hydrogen-passivated Si0.5Ge0.5(100)-2×1 surface (one H on each dimer atom), surface Ge atom (bonded to 2 H and 2 Ge; 0.1 Å above the adsorbate-free surface's top heavy atom) beside intact adsorbed O3, adsorbate coverage of 0.82 per nm² by PBEsol ΔSCF on r2SCAN+rVV10 geometries (remark: one random arrangement of the alloy; a 3p hole stands in for the 3d one; at best metastable, as a reacted form is lower; a bond of the surface opens) → core-level Ge 3d5/2 binding energy (from the vacuum level of the adsorbate-free surface, calibrated to one measured line) 34.07 eV, core-level Ge 3d5/2 binding-energy shift (relative to the substrate's own line) 0.39 eV
Cl-covered Ge(100)-p(2×1) with all dimers doubly occupied (one Cl per dimer Ge) by HSE06 ΔSCF on r2SCAN+rVV10 geometries (remark: a 3p hole stands in for the 3d one) → core-level Ge 3d5/2 binding energy (interior line, about 6 Å deep, from the vacuum level, calibrated to one measured line) 35.37 eV